DFT results

underdense amorphous InGaZnO$_4$ of density 4.75 g/cm³, O atom (of a hydroxyl; neighbours Zn at 2.00 Å (which has 3 O), In at 2.20 Å (5 O), In at 2.36 Å (6 O); H at 0.966 Å; 0.97 Å from the defect) at interstitial H (charge -1; as a hydroxyl; nearest metals Zn at 2.4 Å, In at 2.7 Å, In at 2.8 Å, Zn at 2.9 Å and In at 2.9 Å) / DFT-r2SCAN (remark: such values missed their lab check; a learned potential made the glass; metals trap two of the electrons, and in HSE06 such forms are almost never as stable as charge +1; includes a lasting rearrangement of the glass) / quadrupole coupling C_Q of ¹⁷O -6.35 MHz / field-gradient asymmetry η 0.29